DFT results

Compound & Symmetry & System & Functional & Remark & Result \\
\hline
sphalerite-structure AlN:Yb (25 at.% of cations) & - & unstressed, disorder represented by a single Al36Yb12N48 quasirandom cell & GGA-PBEsol & not checked against measurements & energy relative to the wurtzite phase 103.2 meV per formula unit \\
Si(100)-(2×1) with the dangling bond of every dimer atom saturated by one H & - & C atom (in C4F5; bonded to 2 F and C; 2.6 Å above the adsorbate-free surface's top heavy atom) of reacted hexafluorobutadiene (split into C4F5 (on Si) and F (on Si)), areal coverage of 0.85 per square nanometer & r2SCAN ΔSCF on r2SCAN+rVV10 geometries & not checked against measurements; other products may be lower; less sure, as electrons probably drifted into a level that the hole pulls down & core-level C 1s binding-energy shift (relative to C bonded to 2 F and C in gaseous C4F6) -2.37 eV; final-state (screening) part of the C 1s shift (relative to C bonded to 2 F and C in gaseous C4F6) -2.13 eV \\
monoclinic zirconia & P2_1/c, no. 14 & complex of a vacancy on the oxygen sublattice and a nitrogen-on-oxygen substitution (VO–NO), at the global minimum of its migration energy profile & HSE06 & a rival form or path lies close; not checked against measurements & lowest principal value of the elastic dipole (positive if it expands the crystal) (charge -1, Fermi level at the valence band top) -1.9 eV; middle principal value of the elastic dipole (positive if it expands the crystal) (charge -1, Fermi level at the valence band top) 0.0 eV; highest principal value of the elastic dipole (positive if it expands the crystal) (charge -1, Fermi level at the valence band top) 5.2 eV \\
Ru-terminated CsCl-type RuAl(210) with a flat, clean surface & - & primitive surface cell & r²SCAN & not checked against measurements & fraction of electrons reflected into another band 0.37 \\
stack of α-In2Se3-type Ga2Se3 (fourfold side up), α-In2Se3-type Ga2Se3 (fourfold side down) and α-In2Se3-type Ga2Se3 (fourfold side down) (bottom to top) in AcBbA BaAcB AbBcA stacking & - & stacking sequence read from the bottom up, capital letters denote anions & optB86b-vdW & not checked against measurements; rough, as the gap is nearly or fully closed & valence band maximum relative to the vacuum above -6.142 eV; conduction band minimum relative to the vacuum above -6.141 eV \\
bare Ru(0001) & - & reaction C4H11OSi* + H2O → SiMe3(OMe) + OH* at a full inhibitor layer of methoxytrimethylsilane (bound by SiMe3(OMe) → SiC4H11O* + ½ H2; 2.5 per nm²), 1.57 nm² cell & rev-vdW-DF2//r2SCAN+rVV10 & r2SCAN+rVV10 missed its lab check on layers' densities and losses; includes a rearrangement of the surface; some of the layer's molecules broke further as it was packed & activation barrier (from the adsorbed state) 0.87 eV \\
amorphous InGaZnO_x (In/Ga/Zn molar ratio 5/1/3) & - & O atom (bonded to 2 In and 2 Zn; 2.78 Å from the defect) at interstitial H (charge -1; as H on metal; nearest metals In at 1.8 Å, In at 2.3 Å, In at 2.4 Å, Zn at 2.7 Å and In at 3.4 Å) & LAK on r2SCAN geometries & such values missed their lab check; a learned potential made the glass; usually not the lowest form at this charge; includes a lasting rearrangement of the glass & quadrupole coupling C_Q of ¹⁷O 1.03 MHz \\
gas-phase reaction BH2(NEt2) → BH + HNEt2 & - & - & CCSD(T)//PBE0-D3(BJ) & not checked against measurements; the saddle lies below the separated products & activation enthalpy at 298 K (one step) 433.7 kJ/mol \\
reaction H2* → 2 H* on Si-terminated tetragonal MoSi2(112) precovered with 16.9 F per nm² & - & A = 1.24 nm² & harmonic transition-state theory on r2SCAN+rVV10//rev-vdW-DF2 & the same calculation in rev-vdW-DF2 missed its lab check on clean surfaces' barriers; the surface itself rearranges; the barrier may be too high, as the path starts above the reactants' lowest state; the layer rearranges into a higher form than its reference, and a lower one may exist; may include a further rebuilding of the surface; the saddle is mainly another motion than the bond's breaking & log10 of the forward rate constant in s⁻¹ (200 °C) -2.5; log10 of the forward rate constant in s⁻¹ (300 °C) -0.2; log10 of the forward rate constant in s⁻¹ (400 °C) 1.4; log10 of the backward rate constant in s⁻¹ (300 °C, per site at unit coverages) 1.6 \\
cubic Al2Pd & Fm-3m, no. 225 & - & r2SCAN+rVV10//rev-vdW-DF2 & not checked against measurements; counts from a falsely ferromagnetic state of an element & harmonic free energy of formation at 200 °C -0.603 eV/atom; harmonic free energy of formation at 300 °C -0.601 eV/atom; harmonic free energy of formation at 400 °C -0.599 eV/atom \\
cubic Rh (rhodium) & Fm-3m, no. 225 & biaxial tension, ε_xx = ε_yy, σ_zz = 0, z ⊥ (111) & r²SCAN & run without spin, though a magnetic state lies lower at the highest stress; past the first instability in r2SCAN & mean in-plane true stress (at 10% biaxial strain) 31.8 GPa; mean in-plane true stress (at 12% biaxial strain) 33.2 GPa; mean in-plane true stress (at 14% biaxial strain) 33.5 GPa; mean in-plane true stress (at 16% biaxial strain) 32.6 GPa \\
orthorhombic H2NaPd3 & Cmmm, no. 65 & after r2SCAN structural relaxation, unit cell with c < a < b & LAK & - & mean Fermi velocity 6.57 ×10⁵ m/s \\
the reaction Ti(CH3)Cl2* → TiCl2* + CH3* on Al-terminated Al3Ti(110) & - & - & rev-vdW-DF2 & - & Ti-C distance in the transition state (breaking bond) 3.67 Å; magnitude of the transition state's imaginary frequency (rigid slab) 31 cm-1; net Bader charge on the adsorbate in the transition state -1.27 e; zero-point correction to the forward barrier -0.04 eV \\
Mn_3/NH-TiN(111) (full NH layer on the next N sites) & - & no reaction with the surface & r2SCAN+rVV10 & this method missed its lab check; rests on an intact structure that is metastable against reacting with the surface; its magnetic state differs between methods; an idealized termination & energy of the heaped or upright form less the flat-lying form 0.55 eV \\
O vacancy (V_O) in an MIM stack of monoclinic HfO2(010) with TiN(001) electrodes, 7.5 more O atoms/nm² & - & distance to the outermost electrode plane 6.7 Å, interface 2, in HfO2 (monoclinic), coordination 3 Hf, sheet density 9.4×10¹³ cm⁻² & r²SCAN & one site in one model & charge state at the electrode's Fermi level 2 e; number of Bader electrons that the electrode gains from the defect 0.72; shortest distance across the vacancy, Hf-Hf 3.67 Å \\
Hf(NMe2)4 adsorbed on Ge(100)-(2×1), with one Cl on each dimer atom & - & coverage 0.78 per nm², intact & rev-vdW-DF2//r2SCAN+rVV10 & not checked against measurements; the gap nearly closes, so it's sensitive to the cell and method; at best metastable, as a reacted form is lower in r2SCAN+rVV10 & adsorption energy (negative if bound) -0.62 eV \\